Computed values

Na$_{2}$BaGeO$_{4}$ (I$\bar{4}$2m) by r2SCAN → volume 15 Å³/atom
SCl$_{4}$ (sulfur tetrachloride) (I$\bar{4}$3m) by r2SCAN → volume 28 Å³/atom